HSE06 run on Pt9CuSn2 [P4/mmm], Ga incorporated on the Pt sublattice (Ga_Pt) (site 4 of 4), 1 in 18 finished: N(E) within ~0.4 eV of E_F = 0.393 states/eV per atom
HSE06 run on ZrTi2PdO [I4/mcm], neutral Zr-on-Ti antisite, 30-atom cell finished: N(E) within ~0.4 eV of E_F = 0.598 states/eV per atom
HISS run on La2Ag4ZnGa3 [P-4m2], neutral La vacancy (V_La), 30-atom cell finished: N(E) within ~0.4 eV of E_F = 0.487 states/eV per atom
rVV10 run on Ta2CSb2 [R-3m] finished: N(E) within ~0.4 eV of E_F = 0.475 states/eV per atom
LDA run on Ni3Sb2As2 [P21/c] finished: N(E) within ~0.4 eV of E_F = 0.517 states/eV per atom
r2SCAN+SOC run on Ru3GaAl2 [Cmmm], neutral Ga-on-Al antisite defect (Ga_Al), 24-atom cell finished: N(E) within ~0.4 eV of E_F = 0.733 states/eV per atom
vdW-DF run on ZrTiSn2S8 [P2/m] (remark: doubtful: the average over energy may be far from the value at the Fermi level itself, and can even change the other way) finished: N(E) within ~0.4 eV of E_F = 0.182 states/eV per atom
rVV10 run on TaNbW2Se8 [P3m1] finished: N(E) within ~0.4 eV of E_F = 0.402 states/eV per atom
r2SCAN+D4 run on GaAl2C [P63/mmc] finished: N(E) within ~0.4 eV of E_F = 0.224 states/eV per atom
PBEsol run on La6RhCo2 [P-31m] finished: N(E) within ~0.4 eV of E_F = 0.978 states/eV per atom
HSE06 run on Ir3PtGe4 [Pm], Al incorporated on the Ge sublattice (Al_Ge) (next to 4 Ir and 2 Pt), 1 in 16 finished: N(E) within ~0.4 eV of E_F = 0.271 states/eV per atom
r2SCAN run on NbMo [Pm-3m], Hf incorporated on the Nb sublattice (Hf_Nb), 25% Hf finished: N(E) within ~0.4 eV of E_F = 0.963 states/eV per atom
PBEsol run on Ca2Cu4Zn3Al [P-4m2], Ga incorporated on the Al sublattice (Ga_Al), 1 in 4 finished: N(E) within ~0.4 eV of E_F = 0.449 states/eV per atom
PBEsol run on La2MnZnN [P4/mmm], neutral Zn vacancy (V_Zn), 30-atom cell finished: N(E) within ~0.4 eV of E_F = 0.754 states/eV per atom, M_tot per cell = 0.000 μ_B, largest on-site spin moment = 2.214 μ_B
HSEsol run on CaAu [Cmcm] finished: N(E) within ~0.4 eV of E_F = 0.423 states/eV per atom
r2SCAN+D3(BJ) run on TiPt2Se3Te3 [P3m1], P substituting for Te (site 1 of 3), 1 in 12 finished: N(E) within ~0.4 eV of E_F = 0.403 states/eV per atom, near-E_F spin polarization = 33.89 %, M_tot per cell = 1.429 μ_B, largest on-site spin moment = 0.423 μ_B
vdW-DF3-opt1 run on Ti6AlSn [P-3m1] finished: N(E) within ~0.4 eV of E_F = 1.126 states/eV per atom
PBEsol run on full-Heusler HfNi2Sn [Fm-3m], W substituting for Hf, 1 in 8 finished: N(E) within ~0.4 eV of E_F = 0.487 states/eV per atom
r2SCAN run on Sc3IrGa3 [C2/m], Hg incorporated on the Ga sublattice (Hg_Ga) (next to 1 Ga and 3 Ir), 1 in 18 finished: N(E) within ~0.4 eV of E_F = 0.615 states/eV per atom
SCAN+rVV10 run on Hf4InTe8 [R-3m], neutral Te interstitial (Te_i), 52-atom cell finished: N(E) within ~0.4 eV of E_F = 0.335 states/eV per atom
LAK run on Ta2V3Co [R-3m], neutral N in an interstitial position (N_i), 24-atom cell finished: N(E) within ~0.4 eV of E_F = 0.903 states/eV per atom
PBEsol run on TiAgAl2 [I-4m2], neutral Ti vacancy (V_Ti), 36-atom cell finished: N(E) within ~0.4 eV of E_F = 0.784 states/eV per atom
r2SCAN run on NbRh [P4/mmm], Cr incorporated on the Nb sublattice (Cr_Nb), 1 in 16 finished: N(E) within ~0.4 eV of E_F = 0.770 states/eV per atom
r2SCAN run on Ti3Ir [Fm-3m], neutral B in an interstitial position (B_i), 32-atom cell finished: N(E) within ~0.4 eV of E_F = 1.263 states/eV per atom